Computed values

According to r²SCAN, Zr3Se4 (Cmmm) has a spin polarization of the current (negative for minority spin) of 0.00 %, a smallest principal value of the plasma frequency tensor of 3.77 eV, a largest principal plasma frequency of 5.20 eV, a ρλ of 15.7 10⁻¹⁶ Ω m², a ρλ figure of merit along the optimum axis of 11.7 10⁻¹⁶ Ω m² and a resistivity times electron mean free path along the axis where the product is largest of 19.3 10⁻¹⁶ Ω m². At the r²SCAN+rVV10 level, KNO3 phase IV (Pnma) shows an enthalpy of formation of -1.1 eV per atom. In the lab, it shows a formation enthalpy of -494.5 kJ/mol (niter, 298 K).